Computed values

Crystal	Case	Method	Remark	Excess energy of Al on a substitutional site over the most favorable Al configuration there [eV]	Energy of the Al_Cu–V_Cu pair relative to the most stable Al state there [eV]
Al diffusion along the coincidence interface of Cu(111) with two sheets of 2H-MoS2	coincidence-site match of 19:12 surface cells, θ = 6.6°, MoS$_2$ strain -0.2%, -0.2%	r²SCAN+rVV10	the same calculation in r2SCAN missed its lab check; an idealized interface	0.00	0.37